First-principles data

At the the study of a defect (r2SCAN, against HSE06's band edges) level, the point defect Al$_{i}$ in ordered Ge$_{0.25}$Si$_{0.75}$ in P$\bar{4}$m2 shows a defect's formation energy in mid-gap, under the growth that favours it of 2.65 eV and an interstitial's formation energy in mid-gap, from its element of 2.65 eV.

At the the study of a defect (r2SCAN, against HSE06's band edges) level, the point defect Be$_{i}$ in 3C-SiC shows a defect's formation energy in mid-gap, under the growth that favours it of 1.33 eV and an interstitial's formation energy in mid-gap, from its element of 1.20 eV.

At the the study of a defect (r2SCAN, against HSE06's band edges) level, the point defect O$_{i}$ in rhombohedral perovskite BiAlO$_{3}$ shows a defect's formation energy in mid-gap, under the growth that favours it of 3.30 eV and an interstitial's formation energy in mid-gap, from its element of 2.20 eV.

According to the study of a defect (r2SCAN+rVV10, against HSE06's band edges), the point defect Ge$_{As}$ in MgSnAsP in I2$_{1}$2$_{1}$2$_{1}$ has a defect's formation energy in mid-gap, under the growth that favours it of 1.45 eV.

At the the study of a defect (r2SCAN, against HSE06's band edges, with one trapped carrier's self-interaction removed) level, the point defect Cu$_{Al}$ in ZnAlPSe in R3m shows a defect's formation energy in mid-gap, under the growth that favours it of 1.36 eV.

According to the study of a defect (r2SCAN+rVV10, against HSE06's band edges), interstitial Fe in beta-As2Te3 in R-3m has a defect's formation energy in mid-gap, under the growth that favours it of 1.39 eV and an interstitial's formation energy in mid-gap, from its element of 0.88 eV.

According to the study of a defect (r2SCAN, against HSE06's band edges), the point defect Au$_{i}$ in delafossite CuAlO$_{2}$ in R$\bar{3}$m has a defect's formation energy in mid-gap, under the growth that favours it of 4.55 eV and an interstitial's formation energy in mid-gap, from its element of 4.55 eV.

At the the study of a defect (r2SCAN, against HSE06's band edges, with one trapped carrier's self-interaction removed) level, interstitial S in Sn3GeO8 in Immm shows a defect's formation energy in mid-gap, under the growth that favours it of 1.92 eV and an interstitial's formation energy in mid-gap, from its element of 1.92 eV.